Calculated properties

[rev-vdW-DF2] solid In2(C6H14NO)2(Me)4 (C6H14NO has SMILES CNCC(C)(C)C[O-]), molecular crystal, space group P21/c, Z = 2 in the primitive cell, hypothetical structure based on the Al analogue: ⟨In–O⟩ = 2.236 Å, ⟨In–C⟩ = 2.182 Å, ⟨In–N⟩ = 2.495 Å, shortest non-bonded C...H distance between molecules = 2.40 Å, smallest intermolecular H–H separation = 2.14 Å, shortest non-bonded N...C distance between molecules = 3.33 Å
[DFT (r2SCAN)] amorphous indium-gallium-magnesium oxide with a cation ratio of In:Ga:Mg = 1:1:1 (remark: a learned potential made the glass; not checked against measurements): average length of In-O bonds = 2.179 Å, average length of Ga-O bonds = 1.889 Å, average length of Mg-O bonds = 2.083 Å, mean coordination number (CN) of In = 5.41, mean coordination number (CN) of Ga = 4.33, mean coordination number (CN) of Mg = 4.97